DFT results

1. Mn substituting for Cu at the (211) twin boundary in θ-CuAl2, with 1.36 solute atoms per square nanometre: PBEsol (remark: not checked against measurements; may include another fault beside the boundary) segregation energy from the same sort of site in bulk CuAl2 (negative if bound) (most stable site) -0.21 eV